{"formula": "rhombohedral NiRu3Si4", "sg": "R3", "xc": "PET-OMat-S (machine-learned potential)", "lowest zone-center optical phonon frequency (negative if imaginary) [cm⁻¹]": 117.9}
{"formula": "TiCo2Al2", "sg": "I4/mmm", "xc": "EAM (force field)", "lowest zone-center optical phonon frequency (negative if imaginary) [cm⁻¹]": 105.8}
{"formula": "ZrMoN2", "sg": "P4/mmm", "xc": "MACE-MPA-0 (machine-learned potential)", "lowest zone-center optical phonon frequency (negative if imaginary) [cm⁻¹]": -114.4}
{"formula": "hexagonal CdS", "sg": "P6_3mc", "case": "keeping the CdSe lattice", "xc": "GGA-PBEsol", "lowest zone-center optical phonon frequency (negative if imaginary) [cm⁻¹]": 52.88}
{"formula": "orthorhombic Cu3Rh", "sg": "Cmmm", "case": "(001)-plane biaxial strain: +1.5%", "xc": "PET-OMAD-S (machine-learned potential)", "lowest zone-center optical phonon frequency (negative if imaginary) [cm⁻¹]": 81.27}
{"formula": "orthorhombic Fe2PdPt", "sg": "Pmmm", "xc": "PET-OMat-S (machine-learned potential)", "lowest zone-center optical phonon frequency (negative if imaginary) [cm⁻¹]": 88.69}
{"formula": "tetragonal Al2LuYO6", "sg": "I-42m", "case": "under an applied pressure of 10 GPa", "xc": "r²SCAN", "lowest zone-center optical phonon frequency (negative if imaginary) [cm⁻¹]": -182.4}
{"formula": "tetragonal CuCo2", "sg": "I4/mmm", "xc": "GGA-PBE", "lowest zone-center optical phonon frequency (negative if imaginary) [cm⁻¹]": 162.7}
{"formula": "orthorhombic AlTh", "sg": "Cmcm", "case": "uniaxially strained by +3.6% along [100]", "xc": "r²SCAN", "lowest zone-center optical phonon frequency (negative if imaginary) [cm⁻¹]": 79.70}
{"formula": "tetragonal InAlN2", "sg": "P4/mmm", "xc": "PET-OMAD-S (machine-learned potential)", "lowest zone-center optical phonon frequency (negative if imaginary) [cm⁻¹]": -104.0}
{"formula": "1T-PtSe2", "xc": "vdW-DF-C09", "lowest zone-center optical phonon frequency (negative if imaginary) [cm⁻¹]": 166.6}
{"formula": "trigonal GaIn3S4", "sg": "P3m1", "xc": "PBE+D3(BJ)", "lowest zone-center optical phonon frequency (negative if imaginary) [cm⁻¹]": 23.28}
{"formula": "monoclinic AlCl3", "sg": "C2/m", "case": "(001)-plane biaxial strain: -1.5%", "xc": "PBE+D3(BJ)", "lowest zone-center optical phonon frequency (negative if imaginary) [cm⁻¹]": 118.3, "average ε∞": 3.149, "zero-frequency electronic refractive index (directional average)": 1.775, "measured": "unstrained AlCl3 (C2/m): refractive index 1.56 (at 589 nm)"}
{"formula": "RuPt", "sg": "P4/mmm", "xc": "WC", "lowest zone-center optical phonon frequency (negative if imaginary) [cm⁻¹]": 158.1}
{"formula": "rhombohedral CuAl", "sg": "R-3m", "case": "uniaxially strained by +2.4% along [0001]", "xc": "EAM (force field)", "lowest zone-center optical phonon frequency (negative if imaginary) [cm⁻¹]": 155.2}
{"formula": "orthorhombic IrWNb2O8", "sg": "Cmm2", "xc": "PET-OMat-S (machine-learned potential)", "lowest zone-center optical phonon frequency (negative if imaginary) [cm⁻¹]": 108.7}
{"formula": "monoclinic Sn2Ge3Si7", "sg": "Cm", "xc": "GFN1-xTB (tight binding)", "lowest zone-center optical phonon frequency (negative if imaginary) [cm⁻¹]": -27.66}
{"formula": "orthorhombic Zr2LaNaO6", "sg": "Amm2", "xc": "MACE-MPA-0 (machine-learned potential)", "lowest zone-center optical phonon frequency (negative if imaginary) [cm⁻¹]": -60.97}
{"formula": "trigonal MgGeN2", "sg": "P3m1", "case": "(0001)-plane biaxial strain: -0.5%", "xc": "PET-MAD-S 1.6 (machine-learned potential)", "lowest zone-center optical phonon frequency (negative if imaginary) [cm⁻¹]": 170.7}
{"formula": "orthorhombic TeMoSe6", "sg": "Pmm2", "xc": "GGA-PBE", "lowest zone-center optical phonon frequency (negative if imaginary) [cm⁻¹]": -109.0}
{"formula": "orthorhombic AlGa2As3", "sg": "Imm2", "case": "biaxially strained by +2% in the (001) plane, cell otherwise fixed", "xc": "GFN1-xTB (tight binding)", "lowest zone-center optical phonon frequency (negative if imaginary) [cm⁻¹]": 64.54}
{"formula": "trigonal GaInN2", "sg": "P3m1", "xc": "DFT-LDA", "lowest zone-center optical phonon frequency (negative if imaginary) [cm⁻¹]": 106.3}
{"formula": "rhombohedral In5P4As", "sg": "R3m", "xc": "GGA-PBEsol", "lowest zone-center optical phonon frequency (negative if imaginary) [cm⁻¹]": 34.42}
{"formula": "orthorhombic Co3Ni3W2", "sg": "Amm2", "xc": "PET-OMat-S (machine-learned potential)", "lowest zone-center optical phonon frequency (negative if imaginary) [cm⁻¹]": 98.75}